Formula & System & Theory & Remark & Result \\
\hline
otherwise hydrogen-terminated Si(110) surface & band of the Si-H stretch of SiH bonded to three Si (3 modes per cell) at the reacting site after the step SiH2Cl2(g) → SiHCl2* + H* (at two bonded surface atoms (bare Si and bare Si)), simulation cell of 1.3 nm² & rev-vdW-DF2 & not checked against measurements; the product may have lower forms & infrared intensity (per cell, field normal to the surface) 15 km/mol \\
H adsorbed on clean Ir(111), coverage 7.9 nm⁻² & cell area 0.76 nm² & RPBE//r2SCAN+rVV10 & r2SCAN+rVV10 missed its lab check on level shifts & work function 5.25 eV; change in work function from the unmodified surface -0.11 eV \\
H-covered Rh(211) surface (atomic H adlayer) & A = 1.07 nm² & r2SCAN+rVV10//rev-vdW-DF2 & the slab's lower magnetic state isn't used & mean formation energy per adsorbate (20.6 per nm², against H2(g)) -0.52 eV; mean formation energy per adsorbate (22.5 per nm², against H2(g)) -0.48 eV; mean formation energy per adsorbate (23.4 per nm², against H2(g)) -0.47 eV \\
bare Mo(110) slab & surface Mo atom (bonded to 10 Mo, and to I of the adsorbate; level with the adsorbate-free surface's top heavy atom; one of 6 alike) beside intact adsorbed HfI4, surface coverage 0.89 nm⁻² & PBEsol ΔSCF on r2SCAN+rVV10 geometries & its lab check passed, but had no case like this; partly dissociated, with a bond stretched by over 18% & core-level Mo 3d5/2 binding energy (from the Fermi level, calibrated to one measured line) 227.69 eV; core-level Mo 3d5/2 binding-energy shift (relative to the substrate's own line) -0.21 eV \\
amorphous SiO$_2$ with 4.1 OH/nm² & band of the Si-C stretch of CH3 bonded to Si (mixed with the motion of the slab's own bonds; one mode per cell) at the reacting site after the step O-H* + SiMe3Cl → O-SiMe3* + HCl, simulation cell of 1.5 nm² & r2SCAN+rVV10 & not checked against measurements; one small patch, and a learned potential made the glass; the product may have lower forms; less sure, as it couples to atoms that were held & infrared intensity (per cell, field normal to the surface) 19 km/mol \\
amorphous InGaZnO4 (cooled at 270 K/ps) & O atom (bonded to 2 In and 1 Ga; 3.77 Å from the defect) at an O vacancy (charge 0; the missing O was bonded to 1 In and 2 Zn; nearest metals Zn at 1.7 Å, Zn at 1.7 Å, In at 2.5 Å, Ga at 3.6 Å and Zn at 3.6 Å) & LAK on r2SCAN geometries & such values missed their lab check; a learned potential made the glass & quadrupole coupling C_Q of ¹⁷O 4.01 MHz \\
cleavage of hydrogen from surface-bound HCHO, with HCO and H both staying adsorbed, on NbSi$_2$(10$\bar{1}$2) terminated by silicon & - & harmonic transition-state theory on r2SCAN+rVV10//rev-vdW-DF2 & the same calculation in rev-vdW-DF2 missed its lab check on barriers; the surface itself rearranges & log10 of the forward rate constant in s⁻¹ (200 °C) 1.8; log10 of the forward rate constant in s⁻¹ (300 °C) 3.8; log10 of the forward rate constant in s⁻¹ (400 °C) 5.2; log10 of the backward rate constant in s⁻¹ (300 °C, per site at unit coverages) 4.9; log10 of the reaction probability per collision from the gas (300 °C) 0.0 \\
wurtzite AlN co-doped with Zn (8.33% of cation sites) and Sn (8.33% of cation sites) & single-domain, fully relaxed Al$_{40}$Zn$_4$Sn$_4$N$_{48}$ supercell, one special quasi-random structure & DFT (LDA) & not checked against measurements & piezoelectric constant e33 1.68 C/m²; piezoelectric constant e31 -0.69 C/m²; piezoelectric constant e15 -0.40 C/m²; piezoelectric constant e31,f of a clamped film -1.23 C/m² \\
gas-phase reaction BH2(CF3) → BH(CF3) + H & - & a collision-limit estimate on CCSD(T)//PBE0-D3(BJ) & not checked against measurements & log10 of an upper bound on the high-pressure rate constant in s⁻¹ (200 °C) -32.6; log10 of an upper bound on the high-pressure rate constant in s⁻¹ (300 °C) -23.9; log10 of an upper bound on the high-pressure rate constant in s⁻¹ (400 °C) -17.9 \\
Ta(CH$_3$)$_3$(NH$_2$)Cl$_2$ on N-terminated ε-TaN(10$\bar{1}$1) & - & rev-vdW-DF2 & this method missed its lab check; a bond is so stretched that an adsorbate may be little more than its pieces; a pose with a barely broken bond is lower; some starts fell apart, so it may be short-lived & formation energy (against Ta(s), CH4(g), HCl(g), NH3(g) and H2(g)) -2.28 eV \\
TiCl$_4$ on hydroxylated rutile SnO$_2$(110) (4.7 terminal OH, 4.7 bridging OH per nm²) & non-dissociative adsorption, θ = 0.78 nm⁻² & r2SCAN+rVV10 & - & net Bader charge on the adsorbate -0.09 e; vacuum level shift on adsorption 1.09 eV \\
CsCl-type AlRu & In on the Ru site & DFT (PBEsol) & not checked against measurements & change in formation energy at a hydrostatic volume change of -1.5% 159 meV; change in formation energy at a hydrostatic volume change of +1.5% -157 meV; change in formation energy at -2% biaxial strain in the (001) plane 224 meV; change in formation energy at +2% biaxial strain in the (001) plane -211 meV; change in formation energy at -1% strain under uniaxial stress along [100] 38 meV; change in formation energy at +1% strain under uniaxial stress along [100] -37 meV \\
bond scission in CHC* to give CH* and C* on the RhSi(011) slab terminated by Si atoms (structure type MnP, bulk cell with b < a < c) & - & harmonic transition-state theory on rev-vdW-DF2 & this method missed its lab check on barriers & log10 of the forward rate constant in s⁻¹ (200 °C) -14.7; log10 of the forward rate constant in s⁻¹ (300 °C) -9.8; log10 of the forward rate constant in s⁻¹ (400 °C) -6.4; log10 of the backward rate constant in s⁻¹ (300 °C, per site at unit coverages) 3.1 \\
O vacancy in an W(110)-electrode stack of (010) m-HfO$_2$ holding 5.6 more O per nm² & at interface 1, 1.8 Å away from the last atomic plane of the electrode, bonded to 2×Hf and 2×W, 9.4×10¹³ cm⁻² & DFT (PBEsol) & one site in one model; includes a wider rearrangement of the stack; not checked against measurements & formation energy at the electrode's Fermi level (against O2 molecules) 4.57 eV; scavenging energy to move this site's O into the electrode (negative if favourable) (between the electrode's inner atoms) 4.48 eV; energy to move this site's O to the nearer interface (negative if favourable) 0.57 eV \\
amorphous InGaZnO_x (In/Ga/Zn molar ratio 2/1/1) & O atom (bonded to 3 In and 1 Zn; 2.90 Å from the defect) at interstitial H (charge -1; as H on metal; nearest metals Zn at 1.6 Å, In at 1.8 Å, In at 3.2 Å, In at 3.4 Å and Ga at 3.5 Å) & DFT (r2SCAN) & such values missed their lab check; a learned potential made the glass; usually not the lowest form at this charge; includes a lasting rearrangement of the glass & quadrupole coupling C_Q of ¹⁷O -2.13 MHz; field-gradient asymmetry η 0.86 \\
[Ga(C$_2$H$_2$O$_2$S)(H$_2$O)$_4$]⁺ in aqueous solution & octahedral, singlet, ligand bound by 1 carboxyl O and 1 thiol S; ligand, in any protonation state: thioglycolate & ωB97M-V/SMD//B3LYP-D4 with no outer waters & - & Wiberg bond order from Ga to the ligand's carboxyl O 0.46; Wiberg bond order from Ga to the ligand's thiol S 0.85; lowest Wiberg bond order from Ga to water 0.34; highest Wiberg bond order from Ga to water 0.36 \\